Calculated properties

We ran r2SCAN on orthorhombic Mg3Pd2Au4Zn3 (space group Imm2, #44) (remark: doubtful: the cell and its end members may not have kept one structure) and found that its E_mix (ref. MgPd2Zn and MgAu2Zn, both I4/mmm) is 2.942 meV atom⁻¹.